Calculated properties

At the G0W0@ωB97X-D3(BJ)//ωB97X-D3(BJ) level, gaseous TeH(NHMe) (name: hydrido(methylamido)tellurium) (remark: not checked against measurements) shows a binding energy of occupied level 2 counted down from the HOMO, degenerate levels counted once of 9.6 eV, a binding energy of occupied level 3 counted down from the HOMO, degenerate levels counted once of 11.3 eV, a binding energy of occupied level 4 counted down from the HOMO, degenerate levels counted once of 13.2 eV, a binding energy of occupied level 5 counted down from the HOMO, degenerate levels counted once of 14.5 eV, a binding energy of occupied level 6 counted down from the HOMO, degenerate levels counted once of 15.1 eV and a binding energy of occupied level 7 counted down from the HOMO, degenerate levels counted once of 16.3 eV.
At the HSE06 level, C_N-Mg_Al in AlN (charge 0, spin 1, about Cs symmetry, nucleus: Al with 3 N at 1.86 to 1.90 Å and 1 C at 1.95 Å, 1.95 Å from the atom with the most spin) (remark: the ground state is unsure; the isotropic part lacks core polarization) shows an isotropic hyperfine parameter a for ²⁷Al of -24.0 MHz and a ²⁷Al anisotropic hyperfine constant b (A∥ = a + 2b) of 0.90 MHz.
At the r2SCAN+rVV10 level, H/Ag(111) with 6.9 H atoms nm⁻² adsorbed on the originally clean surface (0.86 nm² slab cell) shows a n_bb,broken per simulation cell of 0.
According to binary-encounter-Bethe (BEB) theory on Hartree-Fock orbitals with an ωB97M-V threshold, gaseous Si(GeH3)(NMe2)3 (name: tris(dimethylamino)(germyl)silane) (remark: this method missed its lab check) has a maximum of the total ionization cross section σ_ion(E) for electron collisions of 30.1 Å².
At the LAK on r2SCAN geometries level, an In atom (bonded to 5 O; 3.08 Å from the defect) at interstitial H (charge -1; as a hydroxyl; nearest metals Zn at 2.6 Å, In at 2.6 Å, Ga at 2.6 Å, Zn at 2.6 Å and Ga at 2.7 Å) in amorphous oxide with a metal composition of In:Ga:Zn = 5:1:3 (remark: such values missed their lab check, which had only other elements; a learned potential made the glass; it may ionize in a larger cell; metals trap two of the electrons, and in HSE06 such forms are almost never as stable as charge +1; includes a lasting rearrangement of the glass) shows a ¹¹⁵In NQCC (C_Q) of -165 MHz.
According to HSE06 on r2SCAN geometries, GaAlAs2 in the P-4m2 structure with 12.5% Si occupancy of the Al sublattice (1.4×10²¹ cm⁻³) (ordered alloy supercell, periodic charge-neutral doping, pristine r2SCAN lattice constants, SOC not included) (remark: this method missed its lab check; the sampled k-points may miss some valleys) has an E_F − E_V of 2.256 eV, an upward shift of the absorption onset energy of 0.402 eV, a m*_e,opt of 0.362 mₑ and an unscreened free-carrier plasma energy of 2.28 eV.
According to r2SCAN on r2SCAN+rVV10 geometries, an N atom (in C11H22HfN3; bonded to 2 C and Hf, and to Si of the surface; one of 2 alike) of reacted HfCp(NMe2)3 (split into C11H22HfN3 (on N and Si) and H (on N)) on bare (0001) face of beta-Si3N4 (adsorption density 0.67 nm⁻²) (remark: the surface is metastable, as it has a lower form; other products may be lower) has an atoms-in-molecules (AIM) charge on N in the ground state of -1.50 e, a Bader charge on N in the core-hole state, including the charge of the hole of -1.31 e, an extra electrons in the adsorbate's Bader volumes with the core hole relative to the ground state (overestimate of charge transfer) of 0.18 and a range of initial-state N 1s core-level shifts among like atoms (max − min) of 0.20 eV.
At the optB88-vdW//rev-vdW-DF2 level, c-[CH(O)CHCH2CH2CHCH]* + O* → c-[CH(O)CHCHCH2CHCH]* + OH* on Rh(100) (remark: the same calculation in rev-vdW-DF2 missed its lab check) shows an energy barrier measured from the isolated adsorbed reactants of 1.39 eV.